Crystal, System, Method, Remark, Ferroelectric modulation of the electron barrier height (polarisation away from minus towards the electrode) [eV]
a shorted capacitor of polar (Pca21) Hf0.5Zr0.5O2 (001) between Si-ended CoSi2(001) electrodes, "8 cation planes thick, ordered alloy, fluorite-type CoSi2 strained to fit the film, abrupt single-domain model, polarization counted from cubic fluorite, with 1/2 H added for each outermost cation at its top interface, at the bottom electrode", TASK on r²SCAN+rVV10 geometries, the same calculation in r2SCAN+rVV10 missed its lab check; the electrode is strained by up to 5.1%; includes any change in the interface's bonding, -0.10